Simulation summary

Task: estimate the r2SCAN result for an In atom (bonded to 5 O; 3.89 Å from the defect) at interstitial H (charge -1; as a hydroxyl; nearest metals In at 2.4 Å, In at 2.5 Å, In at 2.7 Å, In at 2.9 Å and Ga at 3.2 Å) in amorphous 10:1:1 indium-gallium-zinc oxide (remark: such values missed their lab check, which had only other elements; a learned potential made the glass; it may ionize in a larger cell; metals trap two of the electrons, and in HSE06 such forms are almost never as stable as charge +1; includes a lasting rearrangement of the glass).
Answer: C_Q(¹¹⁵In) 340 MHz and quadrupolar asymmetry parameter ηQ 0.79

Q: What does r²SCAN+rVV10 give for polar orthorhombic (Pca21) Hf0.5Zr0.5O2 with Y on 9.38% of the cation sites and V on 9.38% of the cation sites (stress-free, one quasi-random Hf13Zr13Y3V3O64 cell) (remark: the polar phase is strongly distorted)?
A: The V effective coordination number is 4.5, the mean interatomic distance from V to its bonded neighbors is 1.822 Å, the O effective coordination number is 3.0 and the mean interatomic distance from O to its bonded neighbors is 2.079 Å.

Task: estimate the PBEsol ΔSCF on r²SCAN+rVV10 geometries result for a surface O atom (bonded to 3 In, and to In of the adsorbate; 0.4 Å below the adsorbate-free surface's top heavy atom) beside the adsorbed product of the step O-InMe2* + H2O2 → O-InMe(OMe)* + H2O (earlier: InMe3 binds at O-H and loses Me as CH4) on hydroxylated bixbyite In2O3(111), with 3.4 bridging OH per nm² (coverage 0.56 per nm²) (remark: its lab check passed, but had no case like this; the product may have lower forms).
Answer: O 1s binding energy (referenced to the vacuum level of the adsorbate-free surface, calibrated to one measured line) 534.41 eV and XPS chemical shift of O 1s from the substrate component 0.35 eV

Task: estimate the optB88-vdW//rev-vdW-DF2 result for H2O on Rh(111) with 1.9 preadsorbed MeCp ligands per nm² (surface cell area 1.57 nm²) (remark: the same calculation in rev-vdW-DF2 missed its lab check on clean surfaces).
Answer: adsorption energy ΔE_ads (exothermic negative) -0.46 eV

Task: estimate the PW6B95-D3(BJ)//ωB97X-D3(BJ) result for the gas-phase ligand exchange Ni(CH2CHCH2)Cp + SiF4 → NiCpF + SiF3CH2CHCH2 (remark: not checked against measurements).
Answer: enthalpy of reaction at 298 K 113.8 kJ/mol

Task: estimate the harmonic transition-state theory on optB88-vdW//rev-vdW-DF2 result for the reaction Al(N(CH3)2)2(Cp)* → Al(N(CH3)2)2* + (Cp)* on Al/Cu-terminated η2-CuAl(001) (axes b < c < a) (remark: the same calculation in rev-vdW-DF2 missed its lab check on barriers; an adsorbate's ring lies on the surface, and has nearly left its metal; the barrier may be too low, as DFT didn't follow the whole path).
Answer: lg(k_fwd/s⁻¹) at 200 °C 5.4, lg(k_fwd/s⁻¹) at 300 °C 7.0 and lg(k_fwd/s⁻¹) at 400 °C 8.2

Q: What does PW6B95-D3(BJ)//ωB97X-D3(BJ) give for the gas-phase ligand exchange MoCp2Cl2 + Si2H6 → MoHCp2Cl + SiH3SiH2Cl (remark: not checked against measurements)?
A: The enthalpy of reaction at 298 K is -34.1 kJ/mol.

Q: What does PBEsol give for HfO2 in the tetragonal P42/nmc structure with In replacing 6.25% of the cations, charge-balanced by vacancies on 1.56% of the O sites (+2% biaxial strain relative to the polar phase's (111) plane, lowest-energy orientation for this phase, one Hf30In2O63 SQS cell) (remark: the same calculation in r2SCAN+rVV10 missed its lab check; the tetragonal cell is distorted, and is tetragonal only on average)?
A: The ΔE vs. polar Pca21 film is 25.3 meV per formula unit.

Task: estimate the r2SCAN result for Ta-site B in amorphous Ta39Al14N47 (unweighted average over sites) (remark: not checked against measurements; a learned potential made the glass).
Answer: E_sub with μ_B and μ_Ta set to the bulk elements 1.75 eV

Task: estimate the HSE06 on r²SCAN geometries result for an H atom (of a hydroxyl; nearest O at 0.976 and 2.17 Å; its O has Ga at 1.88 Å (which has 4 O), Ga at 1.94 Å (5 O)) at interstitial H (charge +1; as a hydroxyl; nearest metals Ga at 2.4 Å, Ga at 2.5 Å, Ga at 3.0 Å, Ga at 3.1 Å and Ga at 3.2 Å) in amorphous-phase Ga2O3 (remark: such values missed their lab check, which had only other elements; a learned potential made the glass).
Answer: C_Q(²H) 0.264 MHz and quadrupolar asymmetry parameter ηQ 0.09

Task: estimate the r²SCAN with a full core hole result for an O atom (neighbours Zn at 2.02 Å (which has 4 O), In at 2.12 Å (5 O), In at 2.16 Å (5 O), Zn at 2.26 Å (4 O); 1.61 Å from the defect) at an O vacancy (charge +2; the missing O was bonded to 2 In and 2 Zn; nearest metals Zn at 2.1 Å, Zn at 2.2 Å, In at 2.3 Å, In at 2.8 Å and In at 3.3 Å) in amorphous oxide of In and Zn in the atomic ratio 1:1 (remark: such values missed their lab check; a learned potential made the glass).
Answer: ΔE_onset (O K-edge XAS, relative to the same atom without the defect) 0.12 eV and O K-edge NEXAFS centroid shift referenced to the same atom without the defect -0.30 eV

Task: estimate the r²SCAN on r²SCAN+rVV10 geometries result for a surface O atom (bonded to Ta, and to Ta of the adsorbate; 0.8 Å below the adsorbate-free surface's top heavy atom) beside the adsorbed product of the step O-H* + O-Ta(NtBu)(NEt2)2* → (O)2Ta(NtBu)(NEt2)* + HNEt2 (earlier: Ta(NtBu)(NEt2)3 binds at O-H and loses NEt2 as HNEt2) on amorphous Ta2O5 with 4.7 OH groups/nm² (adsorbate coverage of 0.79 per nm²) (remark: one small patch, and a learned potential made the glass; the surface is metastable, as it has a lower form; the product may have lower forms).
Answer: atoms-in-molecules (AIM) charge on O in the ground state -1.19 e and atoms-in-molecules (AIM) charge on O with the core vacancy present and its charge counted -0.71 e

Q: What does HSE06 (relaxed in HSE06) give for interstitial O in a non-crystalline In-Ga-Zn mixed oxide (In:Ga:Zn = 3:1:2 by moles of metal) (where, in charge state 0, a peroxide bond joins an O lying 1.93 Å from Zn and 2.44 Å from In to an O lying 2.27, 2.31 and 2.32 Å from three In atoms) (remark: a learned potential made the glass; not checked against measurements, and a related check on crystals missed; one site in one model; includes a lasting rearrangement of the glass; a lower form of another sort isn't counted)?
A: The correlation energy U including structural relaxation is -0.93 eV.

Task: estimate the r²SCAN+rVV10 result for Zr(NMe2)4 adsorbed on hydroxylated monoclinic HfO2(001), with 7.6 bridging OH per nm² (not dissociated, surface concentration 0.95E14 cm-2) (remark: at best metastable, as a reacted form is lower in r2SCAN+rVV10).
Answer: length of the shortest adsorbate-to-surface N-Hf bond 2.36 Å, length of the shortest adsorbate-to-surface Zr-O bond 2.19 Å, largest change in Zr-N bond length on adsorption 0.320 Å, largest change in C-N bond length on adsorption 0.029 Å and largest change in C-H bond length on adsorption -0.011 Å

Task: estimate the RPBE//rev-vdW-DF2 result for SiH4 adsorbed on Si-terminated NbSi2(10-12) precovered with 3.9 N(CH3)2 per nm² (1.53 nm² cell) (remark: the same calculation in rev-vdW-DF2 missed its lab check on clean surfaces; the layer rearranges into a higher form than its reference, and a lower one may exist; it may split as it lands).
Answer: adsorption energy ΔE_ads (exothermic negative) 0.63 eV

Task: estimate the r²SCAN+rVV10 on rescaled r²SCAN geometries result for one fluorine atom captured by a single vacancy in Au [Fm-3m] (remark: not checked against measurements; it has a very soft mode at the vacancy, so its vibrations are rough).
Answer: log10 of the vacancy concentration per host atom required to trap 50% of the F at 100 °C -22.7, log10 of the vacancy concentration per host atom required to trap 50% of the F at 400 °C -13.3 and log10 of the vacancy concentration per host atom required to trap 50% of the F at 800 °C -8.9

Task: estimate the r²SCAN+rVV10 with HSE06 band edges result for interstitial Ag in ordered AlSb0.75As0.25 [P-43m] (alloy with ordered site occupancies, growth conditions best suited to forming the defect, μ_Ag − μ_Ag(elemental) = 0 eV) (remark: a lower state may be missing; not checked against measurements).
Answer: defect formation energy at the valence band maximum (q = +1) 0.41 eV and formation energy ΔEf with the Fermi level at the center of the bandgap 1.12 eV

Task: estimate the r²SCAN + harmonic transition-state theory result for interstitial F (F(i)) diffusion in Ti2AlC [P63/mmc] (along the fastest axis, which lies in the (001) plane, F2 pressure of 1 bar, dilute-solution approximation, ignoring compound phases) (remark: not checked against measurements; one saddle of the network is mostly a move of host atoms, with an assumed prefactor; beyond the dilute limit, so only a formal value).
Answer: log₁₀ of the permeability Φ (atoms m⁻¹ s⁻¹) at 100 °C 48.6, log₁₀ of the permeability Φ (atoms m⁻¹ s⁻¹) at 400 °C 35.1 and log₁₀ of the permeability Φ (atoms m⁻¹ s⁻¹) at 800 °C 28.9

Task: estimate the CCSD(T)//ωB97X-D3(BJ) result for the gas-phase dissociative electron attachment e⁻ + AlMe2(NHtBu) → AlMe(NHtBu)⁻ + CH3 (remark: not checked against measurements).
Answer: thermodynamic energy threshold E_thr at 0 K 2.49 eV

Q: What does r²SCAN ΔSCF give for Sc on Zr's site next to interstitial H in monoclinic ZrO2 [P21/c] (charge 0, atom: O with 3 Zr at 2.15 to 2.24 Å and 1 Sc at 2.16 Å, 2.2 Å from the defect) (remark: such values missed their lab check)?
A: The O 1s BE shift referenced to the same crystallographic site in the pristine host is -0.22 eV, the O 1s core-level binding energy shift relative to the average over O sites in the perfect crystal is 0.01 eV, the initial-state term of ΔEB(O 1s) (defective minus perfect crystal, same site) is -0.21 eV and the screening contribution to the O 1s binding-energy shift with respect to the corresponding site in the pristine crystal is -0.01 eV.

Task: estimate the r2SCAN result for a single interstitial Ni atom in a-In2O3 (charge +2 e, most stable site in each amorphous cell, cell-averaged) (remark: this method missed its lab check; a learned potential made the glass; charge or spin leaves the guest in some cells; an electronic state is unsure).
Answer: minimum interatomic distance to Ni 1.91 Å

Q: What does rev-vdW-DF2 give for SiCl adsorbed on Ni-terminated δ-Ni2Si(100) (axes b < a < c) precovered with 15.3 Si per nm² (surface cell area 1.05 nm²) (remark: the surface itself rearranges)?
A: The shortest silicon-silicon bond from adsorbate to surface is 2.33 Å and the r(Si–Cl) within the adsorbate is 2.08 Å.

Task: estimate the r²SCAN molecular dynamics result for one impact of a neutral 25 eV Ne atom on bare Si(100), with buckled dimers (p(2×2)) (incident along the normal, aimed at a point 0.1 Å from the highest Si atom, on a line that passes 0.10 Å from Si at the top and 1.82 Å from Si 1.4 Å below the top, slab at 0 K) (remark: one trajectory, not a mean).
Answer: nearest approach of the impinging particle to any silicon atom 1.16 Å and peak recoil kinetic energy of any single Si atom in the slab 20.45 eV

Q: What does r2SCAN give for an O atom (bonded to 1 In and 2 Ga; 2.96 Å from the defect) at an O vacancy holding two H (charge +2; as one H on metal and a hydroxyl; the missing O was bonded to 2 In and 1 Ga; nearest metals Ga at 1.9 Å, In at 2.7 Å, Ga at 3.0 Å, Ga at 3.2 Å and In at 3.4 Å) in amorphous oxide of In and Ga in the atomic ratio 1:2 (remark: not checked against measurements; a learned potential made the glass; without the cell's charged background, about 0.2 eV higher per unit of positive charge; with the core hole its sign may differ)?
A: The O 1s BE shift (initial state only) vs. mean O BE of the defect-free film is 0.30 eV and the O 1s binding energy shift without final-state effects, relative to the same atom in the absence of the defect is 0.11 eV.

Task: estimate the optB88-vdW//rev-vdW-DF2 result for Zn(C2H5)Cl* → ZnCl* + C2H5* on Ir(111) (remark: the same calculation in rev-vdW-DF2 missed its lab check; a bond is so stretched that an adsorbate may be little more than its pieces).
Answer: forward activation barrier from the adsorbed reactant 0.38 eV

Task: estimate the optB88-vdW//rev-vdW-DF2 result for the elementary step SiF* → F* + Si* over the Si-terminated (210) surface of HfSi (cell axes b < c < a) (remark: the same calculation in rev-vdW-DF2 missed its lab check).
Answer: forward activation barrier from the adsorbed reactant 0.17 eV

Q: What does HSE06 on r²SCAN geometries give for a Zn atom (bonded to 3 O; to 4 O without the defect; 3.59 Å from the defect) at interstitial H (charge -1; as a hydroxyl; nearest metals Ga at 2.3 Å, In at 2.7 Å, In at 2.8 Å, In at 3.1 Å and Ga at 3.2 Å) in amorphous 2:3:1 indium-gallium-zinc oxide (remark: such values missed their lab check; a learned potential made the glass; it may ionize in a larger cell; metals trap two of the electrons, and in HSE06 such forms are almost never as stable as charge +1)?
A: The ⁶⁷Zn NMR quadrupolar coupling parameter C_Q is 52.4 MHz.

Q: What does r2SCAN give for CdSe [P63mc] (wurtzite structure, in shear on (0001) along [2-1-10], other stresses relaxed) (remark: this method missed its lab check)?
A: The ideal shear strength τ_max (first peak of true stress vs. strain) is 2.37 GPa and the normalized ideal shear strength τ_max/G is 0.183.

Task: estimate the r²SCAN+rVV10 result for antipolar orthorhombic (Pbca) Hf0.75Zr0.25O2 doped with 6.25 cat.% Sc, charge-compensated by oxygen vacancies on 1.56% of the O sites (σ = 0, single SQS configuration, Hf23Zr7Sc2O63).
Answer: mean qB(Sc) 2.11 e, mean qB(Hf) 2.73 e, mean qB(Zr) 2.69 e and mean qB(O) -1.36 e

Task: estimate the PBEsol result for diffusion of the Al(Sc)-V(Sc) complex in cubic Sc2O3 (path: the lowest for long-range travel, charge -3) (remark: a rival form or path lies close; the pair may not be bound; not checked against measurements).
Answer: lowest principal component of the activation elastic dipole tensor, transition state minus the orientation average of the ground state (positive if the crystal expands) -8.0 eV, intermediate principal value of the saddle-point elastic dipole tensor relative to the orientation-averaged ground state (positive = expansive) 0.8 eV and highest principal value of the activation elastic dipole tensor (saddle point minus orientation-averaged ground state, positive for expansion) 8.9 eV

Task: estimate the r²SCAN+rVV10 result for layered hexagonal GaN alloyed with Be and Hf (8.33% and 8.33% of the cation sublattice, respectively), flat layers imposed (σ = 0, single SQS configuration, Ga40Be4Hf4N48).
Answer: mean qB(Ga) 1.69 e, mean qB(Be) 1.74 e, mean qB(Hf) 2.37 e and mean qB(N) -1.75 e

Task: estimate the r2SCAN result for polar orthorhombic (Pca21) Hf0.5Zr0.5O2 with Tb on 6.25% of the cation sites and compensating vacancies on 1.56% of the O sites (stress-free, one quasi-random Hf15Zr15Tb2O63 cell, lowest unconstrained path found for polarization reversal in 32 formula units) (remark: not checked against measurements).
Answer: energy barrier for polarization reversal 42.0 meV per formula unit